Simulation summary

Pb2Hf2ZrO8 (C2/m) | MACE-MPA-0 (machine-learned potential) | frequency of the lowest Γ-point optical mode (negative values denote imaginary frequencies): 68.01 cm^-1
rhombohedral PtAu (#166) | AM05 | theoretical band-gap energy: 0.00 eV [measured: Au0.5Pt0.5 (alloy): band gap 0 eV (metallic, no gap)]
hexagonal Nb<sub>3</sub>AlN<sub>2</sub> (#194), -3% biaxial strain in the (0001) plane | SCAN+rVV10 | N(E) within ~0.4 eV of E<sub>F</sub>: 0.552 states/eV per atom
rhombohedral Sc<sub>2</sub>FeCo<sub>3</sub> (#166) | AM05 | N(E) within ~0.2 eV of E<sub>F</sub>: 1.169 states/eV per atom | DOS spin polarization near E<sub>F</sub>: -16.09 % | largest atomic spin magnetic moment: 1.795 Bohr magnetons
rhombohedral MnAlSbS (#160) | PET-OMat-S (machine-learned potential) (remark: not the ground state; without LO-TO splitting) | highest-frequency Γ mode without LO–TO splitting: 374 cm^-1
D022 Pd<sub>3</sub>In, +3% uniaxial strain along [100] | WC | N(E) within ~0.2 eV of E<sub>F</sub>: 0.403 states/eV per atom | average Fermi velocity: 6.388 10⁵ m/s
triclinic K<sub>2</sub>H<sub>4</sub>CoS<sub>2</sub>O<sub>10</sub> (#2) | PBEsol | formation energy from the elements: -1.49 eV atom⁻¹
CsCdInCl6 (P312) | PBEsol | formation energy from the elements: -1.39 eV atom⁻¹
SrScS2 (Imma), P-1 order | PBEsol | N(E) within ~0.4 eV of E<sub>F</sub>: 0.411 states/eV per atom | total-energy difference E − E(ordered R-3m): 76.96 meV per atom
cubic UAuCu<sub>4</sub> (#216) | PBEsol (remark: not the ground state) | atomic volume: 14.4 Å^3/atom
rhombohedral BaPdCuGa (#160) | r2SCAN | formation energy from the elements: -0.48 eV atom⁻¹
Rb2SiSb2 (Ibam), +1% biaxial strain in the (010) plane, other dimensions held | HSE06 | mean nearest-neighbour distance: 3.058 angstrom | shortest Si–X distance (X in the first shell): 2.612 angstrom | longest Si–neighbour distance in the first coordination sphere: 2.612 angstrom